[rev-vdW-DF2] Ta(NMe2)5 adsorbed on bare NiAl(110), coverage 1.08 per nm², intact (remark: the same calculation in r2SCAN+rVV10 missed its lab check): ΔE_ads (negative means binding) = -0.93 eV
[PBEsol ΔSCF on r2SCAN+rVV10 geometries] bare Al(111) surface, Ti atom (bonded to 4 Cl, and to 4 Al of the surface) of intact adsorbed TiCl4, coverage 0.91 per nm² (remark: not checked against measurements; less sure for a transition metal in a compound): ΔBE(Ti 2p3/2) vs. Ti bonded to 4 Cl in gas-phase TiCl4, after adding the work function Φ of the adsorbate-free surface = -5.71 eV